Computed values

CsCl-type CoFe, biaxially strained by +2% in the (001) plane, cell otherwise fixed; MEAM (force field); strain-induced change in total energy: 12.37 meV/atom; average of the two in-plane principal stresses (tension taken as positive): 8.080 GPa